Within r2SCAN meta-GGA, rhombohedral Al2O3 (aluminum(III) oxide) (space group R-3c) (corundum-type structure, in tension along [10-11], other stresses relaxed) (remark: on a k-mesh that may miss the band edges) is found to have a computed E_gap (tensile strain = 12.5%) of 5.87 eV, a computed E_gap (tensile strain = 13.9%) of 5.66 eV, a computed E_gap (tensile strain = 15%) of 5.49 eV, a computed E_gap (tensile strain = 16.2%) of 5.30 eV and a computed E_gap (tensile strain = 17.5%) of 5.10 eV.

Within RPBE ΔSCF on r2SCAN+rVV10 geometries, a surface Ru atom (bonded to H, 6 Al and 4 Ru, and to C of the adsorbate; 0.1 Å above the adsorbate-free surface's top heavy atom) beside reacted HCOOH (split into CHO2 (on Al and Ru) and H (on Ru)) on bare RuAl(110) (coverage 1.00 per nm²) (remark: its lab check passed, but had no case like this; its calibration, in a metal, may not carry over; other products may be lower) is found to have a BE(Ru 3d5/2) relative to the Fermi edge with single-line experimental calibration of 279.18 eV.

Within r2SCAN meta-GGA, an O atom (bonded to 3 Ga; 3.02 Å from the defect) at an O vacancy holding one H (charge -1; as H on metal; the missing O was bonded to 3 Ga; nearest metals Ga at 1.7 Å, Ga at 1.9 Å, Ga at 2.3 Å, Ga at 3.4 Å and Ga at 3.6 Å) in Ga2O3 in the amorphous phase (remark: such values missed their lab check; a learned potential made the glass; metals trap two of the electrons, and in HSE06 such forms are almost never as stable as charge +1) is found to have an electric quadrupole coupling constant C_Q of the O-17 nucleus of 6.22 MHz and a quadrupolar asymmetry of 0.18.

the gas-phase reaction Hf(CH3)2Cp2 → HfCp2 + C2H6 was studied in ωB97M-V//PBE0-D3(BJ) (remark: not checked against measurements; a ground state's spin is unsure), where its reaction enthalpy at 298 K equals 233.7 kJ/mol.

the decomposition of chemisorbed or physisorbed AlHBr to surface-bound AlBr and H on Al/Sc-terminated Al3Sc(111) was studied in RPBE//rev-vdW-DF2, where its activation energy from the adsorbed reactant equals 0.33 eV.

SiH3(NMe2) adsorbed on a free monolayer of WSe2 (coverage 0.66 per nm², intact) was studied in rev-vdW-DF2//r2SCAN+rVV10 (remark: not checked against measurements), where its adsorption energy E_ads (negative = exothermic) equals -0.42 eV.

Within r2SCAN meta-GGA, an O atom (of a hydroxyl; neighbours Zn at 2.05 Å (which has 4 O), In at 2.21 Å (6 O), Zn at 2.25 Å (5 O); H at 0.989 Å; 0.99 Å from the defect) at interstitial H (charge -1; as a hydroxyl; nearest metals Zn at 2.0 Å, Zn at 2.2 Å, Zn at 2.6 Å, In at 2.6 Å and Zn at 2.7 Å) in amorphous In-Zn mixed oxide with a molar In-to-Zn ratio of 1:3 (remark: not checked against measurements; a learned potential made the glass; it may ionize in a larger cell; metals trap two of the electrons, and in HSE06 such forms are almost never as stable as charge +1; without the cell's charged background, about 0.2 eV higher per unit of positive charge; with the core hole its sign may differ) is found to have an initial-state O 1s core-level binding energy shift relative to the O average in the defect-free film of 0.45 eV and an initial-state ΔBE(O 1s) vs. the same atom without the defect of 0.46 eV.

gaseous TiCp2(NH2)2 was studied in PBE0-D3(BJ), where its shortest Ti-C distance, centre to ligand equals 2.400 Å, its upper end of the range of central Ti to ligand C distances equals 2.421 Å, its d_Ti-N (central atom-ligand bond) equals 1.958 Å, its IAO atomic charge at the Ti centre equals 1.28 e and its net atomic charge of the central titanium atom by Bader partitioning equals 1.97 e.

Within r2SCAN+rVV10, N2H4 on suspended monolayer hexagonal BN (coverage 0.74 per nm², intact) is found to have a nearest nonbonded approach of adsorbate N to surface B of 3.00 Å, a largest N-H bond length change upon adsorption of 0.002 Å and a maximum change in N–N bond length upon adsorption of -0.001 Å.

Ru_2/m-HfO2(-111) (clean surface) (lowest form found, unreacted with the surface) was studied in r2SCAN+rVV10 (remark: this method missed its lab check; rests on an intact structure that is metastable against reacting with the surface), where its per-atom dissociation energy of the supported cluster into isolated adatoms equals 0.90 eV and its adatom detachment energy (one atom, final state an isolated adatom) equals 1.81 eV.

wurtzite GaN with Ti on 18.8% of the cation sites and compensating vacancies on 6.25% of the cation sites (stress-free, one quasi-random Ga36Ti9N48 cell, single domain) was studied in DFT (PBEsol) (remark: not checked against measurements), where its elastic stiffness constant C11 equals 277 GPa, its elastic stiffness constant C12 equals 122 GPa, its elastic stiffness constant C13 equals 95 GPa, its elastic stiffness constant C33 equals 279 GPa and its elastic stiffness constant C44 equals 74 GPa.

gaseous MnI (name: manganese monoiodide) was studied in ωB97M-V//ωB97X-D3(BJ) (remark: the quintet is spin-contaminated, so the true gap may differ much), where its septet → quintet electronic energy change ΔE_el equals 0.22 eV.

Within PBEsol on HSE06 geometries, the mean line of the regular Ga atoms inside the GaN in a stack of pseudomorphic Al0.25Ga0.75N/GaN(0001) (remark: one small model of the interface; the alloy is an ordered stand-in) is found to have a σ(ΔE_B) over atoms for Ga 2p (initial state) of 0.02 eV.

the reaction N2H4* → NH2NH* + H* on Mo(110) precovered with 10.7 F per nm² (1.12 nm² cell) was studied in RPBE//rev-vdW-DF2 (remark: the layer has a lower arrangement that the search missed; the layer rearranges into a higher form than its reference, and a lower one may exist; any barrier to entering the layer is left out), where its transition-state energy relative to the gas-phase reactant equals -0.02 eV.

Within LAK on r2SCAN geometries, ZnO (space group P63mc) with 1.39% Sb occupancy of the Zn sites (5.9×10²⁰ Sb atoms per cm³) (periodic array of neutral dopants, at the undoped r2SCAN lattice, site symmetry 3m, no spin-orbit coupling) (remark: not checked against measurements; another form is close in energy, and other methods may prefer it) is found to have a penetration of the Fermi level into the conduction band of the impurity-free host with as many electrons in a uniform positive background of 0.836 eV.

An In atom (bonded to 6 O; 3.15 Å from the defect) at interstitial H (charge -1; as a hydroxyl; nearest metals Ga at 2.4 Å, Ga at 2.4 Å, Zn at 2.5 Å, In at 3.1 Å and In at 3.2 Å) in a-InGaZnO4 (cooling rate 3 K/ps) was studied in r2SCAN meta-GGA (remark: such values missed their lab check, which had only other elements; a learned potential made the glass; metals trap two of the electrons, and in HSE06 such forms are almost never as stable as charge +1; includes a lasting rearrangement of the glass), where its quadrupole coupling constant C_Q of ¹¹⁵In equals 261 MHz and its quadrupolar asymmetry equals 0.40.

the gas-phase reaction GeCl3(OtBu) → GeCl3(OH) + Me2C=CH2 was studied in PBE0-D3(BJ) (remark: not checked against measurements), where its reaction enthalpy at 298 K equals 68.6 kJ/mol and its molar reaction entropy Δ_rS_m at 298 K and 1 bar equals 191 J/(mol K).

Within r2SCAN ΔSCF on r2SCAN+rVV10 geometries, an F atom (bonded to C; one of 3 alike) of intact adsorbed CF3COOH on dehydrated a-SiO2 (strained, exposed Si sites, 1.4 free OH nm⁻²) (coverage 0.69 per nm²) (remark: not checked against measurements; one small patch, and a learned potential made the glass; the surface is metastable, as it has a lower form; at best metastable, as a reacted form is lower) is found to have a F 1s core-level shift with respect to C-bound F in gaseous CF3COOH of 0.75 eV, a F 1s binding-energy shift excluding final-state relaxation, relative to F bound to C in gaseous CF3COOH of 1.37 eV and a F 1s BE shift due to final-state effects, referenced to F bound to C in CF3COOH vapor of -0.62 eV.

Au on Ta's site in amorphous Ta50Si20N30 (mean over sites) was studied in RPBE on r2SCAN geometries (remark: not checked against measurements; a learned potential made the glass; only 1 site gave a value; sites were chosen for an easy hop of the host's atom), where its migration barrier into a neighboring Ta vacancy equals 0.93 eV and its Q − Q_self for the vacancy hop, with Ta as the self-diffusing atom (barrier difference less binding) equals -1.38 eV.

the gas-phase dissociative electron attachment e⁻ + GaF3(OMe2) → GaF2(OMe2) + F⁻ was studied in B2GP-PLYP-D3(BJ)//ωB97X-D3(BJ) (remark: not checked against measurements), where its thermochemical threshold at 0 K equals 2.26 eV.

The reaction AlMe3 → C3H8Al* + H* (by C-H scission; AlMe3 = trimethylaluminium) at a full inhibitor layer of acetic acid (bound by AcOH → C2H3O2* + ½ H2; 7.6 per nm²) on bare Ru(0001) (1.57 nm² cell, gas at 10 Pa) was studied in transition-state theory on r2SCAN+rVV10 (remark: not checked against measurements; from a constrained structure, not a true saddle; the final products' energy is unknown; the inhibitors move aside, over an unknown barrier; with estimated vibrations), where its log10 of the site-normalised net rate (s⁻¹) at 150 °C, parallel reactions not considered equals -27.4, its log10 of the site-normalised net rate (s⁻¹) at 250 °C, parallel reactions not considered equals -22.5 and its log10 of the site-normalised net rate (s⁻¹) at 350 °C, parallel reactions not considered equals -19.0.

Within r2SCAN meta-GGA, Ru(i) migration in tetragonal Ta4N3 (space group I4/mmm) (an ordered alloy) is found to have a net atomic charge of Ru from Bader analysis, lowest-energy state of -1.42 e, a μ(Ru) in the lowest-energy state of 0.0 Bohr magnetons, a defect-induced volume change upon relaxation, lowest-energy state of 16.7 Å³ and a nearest ruthenium-tantalum separation in the lowest-energy state of 2.30 Å.

Within rev-vdW-DF2//r2SCAN+rVV10, the reaction N-H* + Hf(NO3)4 → N-Hf(NO3)3* + HNO3 at a full inhibitor layer of acetylacetone (enol) (bound by Hacac + NH2* → C5H7O2* + NH3; 3.4 per nm²), less one molecule per cell, on NH2/NH-terminated amorphous Si3N4 (4.3 NH2/nm², 4.3 NH/nm²) (1.16 nm² cell) (remark: not checked against measurements; its edge-sharing tetrahedra may be unusually reactive; one patch of a glass that a learned potential made; the slab has a lower form) is found to have a reaction energy between isolated reactants and isolated products of 0.84 eV.

Within r2SCAN meta-GGA, the Σ9 (221) symmetric tilt grain boundary about the [11̄0] axis in CsCl-type NiAl with Cl in place of Al (1.35 solute atoms per nm²) (remark: not checked against measurements; a lower structure may exist) is found to have a minimum E_seg with respect to an equivalent bulk NiAl site (negative if bound) of -1.73 eV.

A Mo atom (bonded to 2 O and 2 Cl) of gaseous dichlorodioxomolybdenum (MoO2Cl2) (isolated molecule) was studied in HSE06 ΔSCF on r2SCAN+rVV10 geometries (remark: its lab check passed, but lacked some of these elements; functionals disagree widely; less sure for a transition metal in a compound), where its core-level Mo 3d5/2 binding-energy shift (relative to Mo bonded to 6 C in gaseous hexacarbonylmolybdenum) equals 5.43 eV.

Within PBE0-D3(BJ)//ωB97X-D3(BJ), gaseous Rh(MeCp)(CO) (name: carbonyl(methylcyclopentadienyl)rhodium) (remark: a ground state's spin is unsure) is found to have a singlet–triplet electronic energy gap (E_T − E_S) of 0.06 eV.

Within DFT (PBEsol), ZrO2 (polar orthorhombic, Pca2_1) co-doped with Al on 6.25% and Ga on 6.25% of cation sites, with charge-compensating vacancies on 3.12% of the O sublattice (stress-free, one quasi-random Zr28Al2Ga2O62 cell) (remark: not checked against measurements; the polar phase is strongly distorted) is found to have a bulk modulus (Voigt–Reuss–Hill average) of 181 GPa and a Hill shear modulus, G_H of 70 GPa.

Within LAK on r2SCAN geometries, an O atom (bonded to 4 In at 2.11 to 2.22 Å) in amorphous In-Zn mixed oxide with a molar In-to-Zn ratio of 2:1 (defect-free, quenched sample 2) (remark: such values missed their lab check; a learned potential made the glass) is found to have an electric quadrupole coupling constant C_Q of the O-17 nucleus of -2.18 MHz.

Sn on W's site in amorphous W2C (mean over sites) was studied in r2SCAN meta-GGA (remark: not checked against measurements; a learned potential made the glass; only 1 site gave a value; sites were chosen for an easy hop of the host's atom), where its migration barrier into a neighboring W vacancy equals 0.75 eV and its Q − Q_self for the vacancy hop, with W as the self-diffusing atom (barrier difference less binding) equals 0.36 eV.

one Rh adatom on free-standing monolayer h-BN with a four-atom hole (one N and its three neighbours) whose 6 rim atoms are replaced by O was studied in r2SCAN+rVV10 (remark: not checked against measurements), where its trans-sheet penetration energy barrier measured from the as-landed position equals 0.29 eV.

Within DFT-LDA, the perovskite compound CaTiO3 ((111) film clamped to the lattice of SrRuO3, space group Pc) (remark: not checked against measurements) is found to have an energy cost of straining the stress-free cell of 65.2 meV per formula unit, a mean biaxial stress (negative if compressive) of 7.5 GPa and an applied in-plane strain ε_∥ (biaxial, tensile > 0) of 2.58 %.

Within ωB97M-V//ωB97X-D3(BJ), the gas-phase dissociative electron attachment e⁻ + Al(OMe)3 → Al(OMe)2 + OCH3⁻ (remark: not checked against measurements) is found to have a thermochemical threshold at 0 K of 3.47 eV.